Computed values

According to hybrid DFT (HSE06), double perovskite Cs2NaScCl6 (Fm-3m) has a theoretical direct gap Eg^dir of 5.54 eV and a theoretical band-gap energy (incl. SOC) of 5.51 eV.

According to r²SCAN+rVV10, CsMnS2 (C2/c) has a theoretical direct gap Eg^dir of 0.56 eV.